| formula | theory | intrinsic activation energy of the surface step, from the adsorbed reactant [eV] |
|---|---|---|
| surface reaction CH3C(O)2CHC(O)O_ads → CH3C(O)2CHCO_ads + O_ads on single-crystal Rh(100) | RPBE//rev-vdW-DF2 | 1.03 |